Mo3 N5 Ta1 W1 (P3m1, #156), Mn$_{\mathrm{W}}$ center, 1 out of 4; SCAN+rVV10 (remark: doubtful); total magnetization of the cell: 3.615 μ_B
Co1 Mg2 Sn1 (11$\bar{2}$0) (P6$_3$/mmc, #194), film thickness 8.8 Å; N12; DOS within ~0.2 eV of E$_F$: 0.803 states/eV per atom
Ca1 Co2 Sn2 (100) (I4/mmm, #139), film thickness 4.2 Å; DFT (r2SCAN); net magnetic moment μ: 0.7 μB/atom
Fe2 Ge1 La2 Si1 (P4mm, #99), neutral Fe$_{\mathrm{i}}$ center, 24-atom supercell, referenced to the pure elements; DFT-PBEsol; ΔE$_f$: 1.6 eV